Simulation summary

compound; space group; functional; remark; result
U₃ScSb₅; P6₃/mcm, no. 193; r2SCAN+rVV10; -; "interband ε2 (3 eV) 15; interband ε2 (5 eV) 12"
K₂Cu₂Te₅; Cmcm, no. 63; r2SCAN+rVV10; -; "nearest neighbours (Cu–Cu) 2.51 Å; nearest neighbours (Cu–Te) 2.59 Å; nearest neighbours (Te–Te) 2.82 Å; nearest neighbours (K–Te) 3.61 Å"
Rb3GdSb2O6; P-3m1; r2SCAN; -; "sizes of spin moments (with spin-orbit coupling, Gd) 6.83 μB; net spin moment (with spin-orbit coupling) 6.97 μB per formula unit"
Y3IrIn5; P-62m; r2SCAN; -; "mean Bader basin volume (Y) 17.4 Å³; mean Bader basin volume (Ir) 27.5 Å³; mean Bader basin volume (In) 27.3 Å³"
W₄Cr₉; R3̄m, no. 166; r2SCAN + spin-orbit coupling; -; "magnetic anisotropy constant -3.67 MJ/m³; magnetic anisotropy energy -1.9 meV per magnetic atom"
IrBr₂Cl; C2/m, no. 12; r2SCAN+rVV10; -; "electrons per atom (filled shells, Ir 5d) 7.6; band centre from the valence band top (filled shells, Ir 5d) -2.41 eV; electrons per atom (filled shells, Br 4p) 5.2; band centre from the valence band top (filled shells, Br 4p) -3.35 eV; electrons per atom (filled shells, Cl 3p) 5.3; band centre from the valence band top (filled shells, Cl 3p) -3.97 eV"
C₁₀H₁₂N₂O₆S₂; P2₁/c, no. 14; r2SCAN+rVV10 shifted to the HSE06 gap; -; "onset of direct absorption at 1 per μm 3.59 eV; calculated onset above band gap 0.00 eV; onset of direct absorption at 10 per μm 3.97 eV; direct absorption at 589 nm 0.00 per μm; efficiency of an ideal solar cell 0.5 μm thick by direct absorption 0.9 %"
ScPtGa₄; Cmcm, no. 63; r2SCAN; -; "colour CIELAB (L*) 82; colour CIELAB (a*) 0.00; colour CIELAB (b*) 0.00; colour CIELAB (C*) 0.00"
CoMn₃N₄; I4̄2m, no. 121; r2SCAN; -; "colour CIELAB (L*) 74; colour CIELAB (a*) -3; colour CIELAB (b*) -4; colour CIELAB (C*) 5"
CaPbSn₂S₄; P2/m, no. 10; r2SCAN+rVV10; -; "electron mass (along b) 0.087 m_e; electron mass (along [101]) 0.14 m_e; electron mass (along [10−1]) 0.63 m_e"
Sr₃AuZn₃; C2/m, no. 12; r2SCAN; -; "mean Bader charge (Sr) 1.30 e; mean Bader charge (Au) -1.38 e; mean Bader charge (Zn) -0.84 e"
Fe5NiAl6; Cmmm; r2SCAN; -; "log moment slope with log volume 1.18; hydrostatic bulk modulus 138 GPa"
MnFePd₆; P4/mmm, no. 123; r2SCAN; -; "shear modulus 66.6 GPa; Young's modulus 177 GPa; Poisson ratio 0.33; density 10.7 g/cm³; hydrostatic bulk modulus 175 GPa; universal anisotropy index 0.91"
FeCo2Ni; P4/mmm; r2SCAN; -; calculated band gap 0.00 eV
MgHfCoPt; F4̄3m, no. 216; r2SCAN; -; "nearest neighbours (Hf–Co) 2.75 Å; nearest neighbours (Mg–Co) 2.75 Å; nearest neighbours (Mg–Pt) 2.75 Å"
In3GeO6; Cmc21; r2SCAN; -; "mean Bader charge (In) 1.83 e; mean Bader charge (Ge) 2.33 e; mean Bader charge (O) -1.30 e"
Sr₂Ni₁₆Al; R3m, no. 160; r2SCAN; -; "mean Bader charge (Sr) 1.30 e; mean Bader charge (Ni) -0.28 e; mean Bader charge (Al) 1.92 e"
PtCuZnAl; F4̄3m, no. 216; r2SCAN; -; "states at the Fermi level per eV per atom of its element (Pt 5d) 0.21; states at the Fermi level per eV per atom of its element (Cu 3d) 0.081; states at the Fermi level per eV per atom of its element (Zn 3d) 0.010; states at the Fermi level per eV per atom of its element (Al 3p) 0.37"
Na₂BaTiO₄; I4̄2m, no. 121; r2SCAN + spin-orbit coupling; -; "valence spin splitting 0.00 meV; conduction spin splitting 0.00 meV"
Y2Pd9In; P4/mmm; r2SCAN; -; "states at the Fermi level per eV per atom of its element (Y 4d) 0.24; states at the Fermi level per eV per atom of its element (Pd 4d) 0.40; states at the Fermi level per eV per atom of its element (In 5s) 0.045; states at the Fermi level per eV per atom of its element (In 5p) 0.11"
Li₈HfO₆; R3̄, no. 148; r2SCAN; -; "electron mass (in the ab plane) 1.7 m_e; electron mass (along c) 5.1 m_e"
Rb₂CuFeSe₄; Fddd, no. 70; r2SCAN+rVV10; -; "resistivity times mean free path along worst axis 98.1 ×10⁻¹⁶ Ω m²; spin polarisation of current 100 %"
Li₃Mg₂OsO₆; C2/m, no. 12; r2SCAN; -; "electrons per atom (filled shells, Os 5d) 5.3; band centre from the valence band top (filled shells, Os 5d) -4.44 eV; electrons per atom (filled shells, O 2p) 5.2; band centre from the valence band top (filled shells, O 2p) -3.53 eV"
FeIr₃Al₂; P4/mmm, no. 123; r2SCAN; metallic, and in good metals electrons carry most of the heat; "bulk over shear modulus 2.01; longitudinal sound speed 5.45 km/s; transverse sound speed 2.98 km/s; mean sound speed 3.32 km/s; Debye temperature 416 K; minimum lattice thermal conductivity 1.1 W/(m K)"